First-principles data

Mn₂HfMoO₈ in Cmmm, #65; DFT (PBEsol); Debye temperature derived from elastic moduli: 612.0 K
Hf6MoCu in Pmmm, on the lattice of Ti6MoCu; DFT (r2SCAN); Debye temperature derived from elastic moduli: 301.5 K
FePdNi in I4mm, #107; EAM (force field); Debye temperature derived from elastic moduli: 294.9 K
Mg₄Ta₂O₉ in P321, #150; SevenNet-l3i5 (machine-learned potential); Debye temperature derived from elastic moduli: 408.8 K